| Formula | Symmetry | Method | Formation energy [eV per atom] |
|---|---|---|---|
| NbLuCa2O6 | R3, no. 146 | r²SCANh | -3.40 |